Calculated properties

Task: estimate the r²SCAN+rVV10 result for NbRuSb(100) on AcOCl(001).
Answer: work of interfacial separation 1.08 J/m2, shortest film–substrate distance 2.63 angstrom and interface dipole Δ 0.39 eV

Q: What does r²SCAN+rVV10 give for Ru(10-10) on InGaSb2(100) [zincblende (110)] (remark: this method failed a lab check: work of separation)?
A: The work of interfacial separation is 2.74 J/m2.

Task: estimate the r²SCAN+rVV10 result for TiN(100) on FeAs2(101) (remark: this method failed a lab check: work of separation).
Answer: work of interfacial separation 1.66 J/m2

Task: estimate the r²SCAN+rVV10 result for CdGeAs2(110) on hexagonal MoS2(0001).
Answer: work of interfacial separation 0.26 J/m2, shortest film–substrate distance 3.18 angstrom and interface dipole Δ -0.13 eV

Task: estimate the r²SCAN+rVV10 result for Ni3Sn4(100) on MnAs(10-10).
Answer: work of interfacial separation 1.59 J/m2, shortest film–substrate distance 2.28 angstrom and Φ(Ni3Sn4) − Φ(MnAs) -0.38 eV

Q: What does r²SCAN+rVV10 give for SnTe(100) on MnO(100)?
A: The work of interfacial separation is 0.77 J/m2, the shortest film–substrate distance is 3.05 angstrom and the interface dipole Δ is 0.26 eV.

Task: estimate the r²SCAN+rVV10 result for an In(101) coating on C49-type TiSi2(001).
Answer: work of separation (WoS) 1.42 J/m2, work of adhesion Wad (at most 2γ_metal) 1.03 J/m2, equilibrium contact angle 0 degrees and interfacial separation 2.23 angstrom

Q: What does r²SCAN+rVV10 give for ferroelectric orthorhombic ZrO2(210) on FeAs2(010)?
A: The work of interfacial separation is 0.96 J/m2, the shortest film–substrate distance is 2.16 angstrom and the interface dipole Δ is -0.25 eV.

Task: estimate the r²SCAN+rVV10 result for a Ni(111) coating on TaN-terminated ε-TaN-type TaN(11−21).
Answer: work of separation (WoS) 3.38 J/m2, work of adhesion Wad (at most 2γ_metal) 3.38 J/m2, equilibrium contact angle 68 degrees and interfacial separation 1.93 angstrom

Q: What does r²SCAN+rVV10 give for LaRh(111) on RuGa2(111) (remark: this method failed a lab check: work of separation)?
A: The work of interfacial separation is 2.49 J/m2.

Task: estimate the r²SCAN+rVV10 result for CuBS2(101) on rhombohedral Ga2O3(01-12).
Answer: work of interfacial separation 0.94 J/m2, shortest film–substrate distance 1.35 angstrom and interface dipole Δ 0.68 eV

Q: What does r²SCAN+rVV10 give for VN(100) on Sc2Si2O7(010) (remark: this method failed a lab check: work of separation)?
A: The work of interfacial separation is 1.16 J/m2.